Calculations on a nanosheet of NbSe$_2$Cl$_2$ (P$\bar{1}$, triclinic) (1L) with LDA yield an effective mass of electrons of 1.42 mₑ.
With LDA, we obtain for a (110) slab of Ni$_3$Te$_2$Se$_4$ (C2/m, monoclinic) (7.2 Å slab) a work function Φ of 5.3 eV.
With HISS, we obtain for a (11$\bar{2}$0) slab of ZnCd$_2$MgSe$_4$ (P3m1, trigonal) (10.5 Å slab) a conduction band minimum below the vacuum level of 3.7 eV.
Calculations on Re substituting for Mo (site 2 of 2) in WTiMo2S8 (Pmm2) (1 in 4) with PBEsol+DMFT yield a largest screened d-shell local moment in the paramagnetic phase of 0.123 Bohr magnetons and a maximum instantaneous local moment of a d shell of 1.742 Bohr magnetons.
With SCAN, we obtain for a (010) slab of TiSrO$_3$ (P2$_1$/m, monoclinic) (7.7 Å slab) a calculated band gap E$_g$ of 4.3 eV. As measured, bulk TiSrO3 (perovskite, Pm-3m) has a band gap of 3.25 eV (indirect).
With HSE06, we obtain for Ru substituting for Ir in TiIrAl5 (P4/mmm) (1 in 4) a density of states N(E) averaged over approximately E$_F$ ± 0.4 eV of 0.291 states/eV per atom.
Calculations on a neutral Rh-site vacancy (next to 1 Pd and 11 Rh) in PdRh$_8$ (I4/mmm, tetragonal) (27-atom cell, Rh-rich growth conditions) with r²SCAN+D3(BJ) yield a formation enthalpy of 2.0 eV.
With r2SCAN, we obtain for a neutral Y vacancy (next to 3 S and 3 Se) in Y8PSe4S3 (R-3m) (32-atom cell) an average displacement of first-nearest-neighbor atoms away from the defect site of 0.027 Å and a maximum change in position of a host atom of 0.132 Å.